r2SCAN+rVV10 predicts that the trinickel diselenide (01-12)/GST124 (0001) interface (remark: this method failed a lab check: work of separation) has a work of separation of 0.23 J/m².
r2SCAN+rVV10 with HSE06 band edges gives a film of LaMg (100) on HfPdSn (100) (remark: this method failed a lab check: a barrier's change between two metals on one substrate) an electron barrier of 0.15 eV and a hole barrier of 0.43 eV.
r2SCAN+rVV10 gives lanthanum oxide (0001) covered by palladium (001) (remark: this method failed a lab check: a work of adhesion's change between two substrates) a work of separation of 1.40 J/m², a work of adhesion (at most twice the metal's surface energy) of 1.40 J/m² and a contact angle of 110 degrees.
r2SCAN+rVV10 with HSE06 band edges gives Cmcm ScGe(010) on R3m BaTiO3(11-20) (remark: this method failed a lab check: a barrier's change between two metals on one substrate) an electron barrier of 0.24 eV and a hole barrier of 3.43 eV.